O₁₂P₃TeTi [#161] by HSE06 => calculated band gap 0.00 eV
GePuRbTe₃ [#11] by r²SCAN+rVV10 => nearest neighbours (Ge–Te) 2.66 Å, nearest neighbours (Pu–Te) 3.11 Å, nearest neighbours (Rb–Te) 3.63 Å
BaBi₁₅O₄₈Ti₁₂ [#1] by r2SCAN => volume 13.0 Å³/atom
C₁₁H₁₀N₂O₅ [#2] by r²SCAN+rVV10 => energy of formation -0.24 eV/atom
AgCl₇Cs₂ [#139] by r²SCAN+rVV10 => electron density of states mass 1.9 m_e, effective density of conduction states at 300 K 6.8e+19 per cm³, distance to the next conduction band 1.60 eV, hole mass 1.8 m_e, hole density of states mass 9.9 m_e, effective density of valence states at 300 K 7.8e+20 per cm³
AgCd2AlO4 [I-42m] by HSE06 => calculated band gap 1.36 eV
CsRhPbH6 [P3m1] by r2SCAN => r2SCAN gap without the coupling 2.20 eV
CsGdNiO₃ [#63] by HSE06 => calculated band gap 3.47 eV
NPtTi₃ [#63] by r2SCAN => states at the Fermi level 0.65 per eV per atom
HfMo₅ [#65] by r2SCAN => interband ε2 (0.5 eV) 61, interband ε2 (0.75 eV) 48, interband ε2 (1 eV) 39, interband ε2 (1.25 eV) 37, interband ε2 (1.5 eV) 31, interband ε2 (2 eV) 28
MoW [#65] by r2SCAN => volume 15.8 Å³/atom
Co₂EuSi₂ [#139] by r2SCAN => field gradient Vzz (Eu) -8.60 ×10²¹ V/m², field gradient's asymmetry (Eu) 0.00, quadrupole coupling size (Eu) 188 MHz, highest NQR line (Eu) 56.3 MHz, field gradient Vzz (Co) -3.42 ×10²¹ V/m², field gradient's asymmetry (Co) 0.00
N₅Sr₅Ta [#57] by r2SCAN => electron mass (along b) 0.36 m_e, electron mass (along c) 0.43 m_e, electron mass (along a) 0.46 m_e
Np₃P₆ScU₂ [#12] by r2SCAN => nearest neighbours (Sc–P) 2.76 Å, nearest neighbours (U–P) 2.82 Å, nearest neighbours (Np–P) 2.86 Å
AmK₅O₅ [#12] by r2SCAN => volume 18.9 Å³/atom
Co₂Hf₃Ir [#123] by r2SCAN => interband ε2 (0.5 eV) 50, interband ε2 (0.75 eV) 26, interband ε2 (1 eV) 19, interband ε2 (1.25 eV) 18, interband ε2 (1.5 eV) 13, interband ε2 (2 eV) 14
Al₂Ca₅Ge₂N₈ [#60] by r²SCAN shifted to the HSE06 gap => refractive index at 589 nm (along a) 2.25, refractive index at 589 nm (along b) 2.31, refractive index at 589 nm (along c) 2.27
FeLi₇N₄ [#11] by r2SCAN => mean Bader charge (Li) 0.86 e, mean Bader charge (Fe) 1.34 e, mean Bader charge (N) -1.83 e
GeNi₅Sc₆ [#71] by r2SCAN => reflectance (450 nm) 41 %, reflectance (550 nm) 35 %, reflectance (633 nm) 34 %, reflectance (650 nm) 34 %
KCu2MoBr8 [P-1] by r²SCAN+U+rVV10 shifted to the HSE06 gap => refractive index at long wavelengths 2.15, electronic permittivity 4.64, refractive index at 589 nm 2.09, birefringence at long wavelengths 0.411, birefringence at 589 nm 0.656, onset of direct absorption at 1 per μm 1.35 eV
Cu₃Ir₃S₈ [#166] by r2SCAN => absorption of a small sphere in water (400 to 700 nm) 12 μm²/μm³, absorption of a small sphere in water (700 to 1350 nm) 9.7 μm²/μm³
Er5Co4Si14 [P21/c] by r2SCAN => resistivity times mean free path along worst axis 126 ×10⁻¹⁶ Ω m², spin polarisation of current 20 %
SrLaCuTe2Se [Cmcm] by r²SCAN + SOC => valence spin splitting 0.00 meV, valence spin splitting coefficient α 0.00 eV Å, conduction spin splitting 0.00 meV, conduction spin splitting coefficient α 0.00 eV Å
HfNiPd₂ [#123] by r2SCAN => mean Bader charge (Hf) 1.78 e, mean Bader charge (Ni) -0.32 e, mean Bader charge (Pd) -0.73 e